Ti2MoGe2Si4 [C222, No. 21] was studied in AM05, where its density of states within about 0.2 eV of the Fermi level equals 0.301 states/eV per atom.
Ni4In3Sn2Sb [P3m1, No. 156] ((0001) plane strained biaxially by -2.4%) was studied in DFT-PBEsol, where its density of states within about 0.2 eV of the Fermi level equals 0.362 states/eV per atom, its energy relative to the unstrained cell equals 10.22 meV/atom and its mean in-plane stress, positive in tension equals -3.757 GPa.
Within mBEEF, Ba2FeTaO6 [P4/mmm] (on the lattice of Sr2FeTaO6) is found to have a density of states within about 0.2 eV of the Fermi level of 0.151 states/eV per atom and a spin polarisation near the Fermi level of -67.69 %.
Within DFT (LDA), NiGe [P213] (+2% uniaxial strain along [111]) (remark: doubtful: the average over energy may be far from the value at the Fermi level itself, and can even change the other way) is found to have a density of states within about 0.2 eV of the Fermi level of 0.420 states/eV per atom.
Ru3Co2 [I4/mmm, No. 139] was studied in DFT-PBEsol, where its density of states within about 0.2 eV of the Fermi level equals 1.309 states/eV per atom, its spin polarisation near the Fermi level equals -7.57 %, its largest spin moment on one atom equals 1.192 μB, its magnetocrystalline anisotropy (positive for an easy axis) equals -0.038 meV/atom, its magnetocrystalline anisotropy per volume (positive for an easy axis) equals -0.503 MJ/m³ and its orbital moment of the most magnetic element equals 0.048 μB.
Within DFT (LDA), VMoB2 [Amm2, No. 38] is found to have a density of states within about 0.2 eV of the Fermi level of 0.464 states/eV per atom and a mean Fermi velocity of 4.467 10⁵ m/s.
AuSe2Br6 [P-1, No. 2] was studied in r2SCAN+D4, where its density of states within about 0.2 eV of the Fermi level equals 0.340 states/eV per atom.
Within DFT-PBEsol, WMn2 [Fd-3m] is found to have a density of states within about 0.2 eV of the Fermi level of 1.182 states/eV per atom.
Within DFT-PBEsol, TaNb2As3 [Immm, No. 71] (under 3 GPa pressure) is found to have a density of states within about 0.2 eV of the Fermi level of 0.754 states/eV per atom.
Within DFT (LDA), SrPdCuAsSb [P4/nmm, No. 129] (remark: doubtful) is found to have a density of states within about 0.2 eV of the Fermi level of 0.396 states/eV per atom.
Within BLYP, Ba2In7Sn [P-4m2, No. 115] ([110] axis strained uniaxially by -1%) (remark: doubtful) is found to have a density of states within about 0.2 eV of the Fermi level of 0.290 states/eV per atom.
MnAu2Sn [Fm-3m, No. 225] ([111] axis strained uniaxially by -1.5%) was studied in PBEsol+SOC, where its density of states within about 0.2 eV of the Fermi level equals 0.340 states/eV per atom, its largest spin moment on one atom equals 3.887 μB and its largest orbital moment on one atom, in size equals 0.014 μB.
Within PBEsol+SOC, Cr4Zn2CAs [P-3m1, No. 164] is found to have a density of states within about 0.2 eV of the Fermi level of 1.003 states/eV per atom, a largest spin moment on one atom of 0.346 μB and a largest orbital moment on one atom, in size of 0.008 μB.
LaY3Co2In2 [Cm, No. 8] ((001) plane strained biaxially by +1%) was studied in DFT-r2SCAN, where its density of states within about 0.2 eV of the Fermi level equals 0.611 states/eV per atom, its energy relative to the unstrained cell equals 1.671 meV/atom and its mean in-plane stress, positive in tension equals 1.137 GPa.
La4As2SSe2 [C2/m, No. 12] ([010] axis strained uniaxially by -2%) was studied in DFT-PBEsol, where its density of states within about 0.2 eV of the Fermi level equals 0.401 states/eV per atom, its energy relative to the unstrained cell equals 2.418 meV/atom and its uniaxial stress, positive in tension equals -1.373 GPa.
Within rev-vdW-DF2, VS2 [R3m, No. 160] (lattice fixed to that of TaS2) is found to have a density of states within about 0.2 eV of the Fermi level of 0.606 states/eV per atom, a spin polarisation near the Fermi level of -24.19 % and a largest spin moment on one atom of 0.838 μB.